Calculated properties

HISS run on TiZr5Hf2C4N4 in No. 12 (remark: doubtful: it includes the strain energy of another functional's geometry) finished: ΔH_mix relative to HfTi3C2N2 (R-3m) and HfZr3C2N2 (R-3m) = 28.76 meV atom⁻¹
WC run on MgCd2Hg2Se5 (magnesium cadmium mercury selenide) in No. 119, (100)-oriented surface, d_slab = 8.6 Å finished: IP = 5.70 eV
r²SCAN run on intermetallic Sc3Rh2In3 in No. 189 finished: cell length a = 7.459 Å, cell length c = 3.270 Å, ρ = 7.221 g cm⁻³, mean NN distance = 2.824 Å, minimum atomic pair distance r_min = 2.767 Å
rVV10 run on ZnTe (zinc telluride) in No. 166, 2D form, 3 ML finished: calculated band gap Eg = 0.60 eV; vs experimental value: bulk ZnTe (F-43m): band gap = 2.26 eV (bulk)
MACE-MPA-0 (machine-learned potential) run on intermetallic VNi2Ga in No. 225, molybdenum replacing vanadium (Mo_V), 1 out of 8 finished: substitutional energy = 0.90 eV
GGA-PBEsol run on PtHf2Se4Te2, 2D form (remark: doubtful) finished: IP = 4.62 eV
SOGGA run on intermetallic Ti5Ru3, (110)-oriented slab, thickness of about 9 Å, with substitution of the outermost Ru by Mn finished: density of states N(E) averaged over approximately EF ± 0.2 eV = 0.960 states/eV per atom
BEEF-vdW run on Cu2NiSnO4 in P2/m, Mg substituting for Cu (site 1 of 2), 1 in 8 (remark: doubtful: the moment doesn't fit the electron count, so bands are partly filled on this k-mesh) finished: total spin moment per cell = 7.722 μB, largest atomic spin magnetic moment = 1.516 μB
r²SCAN run on KAuTe in P63/mmc, As substituting for Te, 1 in 8 finished: calculated energy gap between occupied and unoccupied states = 0.000 eV
HSE run on Ti in No. 191, substitutional gallium (Ga_Ti) (11-fold site), 1 out of 36 (remark: doubtful: it includes the strain energy of another functional's geometry) finished: substitutional energy = -0.65 eV
GGA-PBEsol run on MgCdZn6O8 in P3m1, neutral Zn vacancy (site 2 of 2), 32-atom cell (remark: doubtful: the moment doesn't fit the electron count, so bands are partly filled on this k-mesh) finished: total spin moment per cell = 1.816 μB, largest atomic spin magnetic moment = 0.353 μB
LDA run on hexagonal C40 TiSi2(0001), d_slab = 4.4 Å finished: surface energy σ = 2.14 J/m^2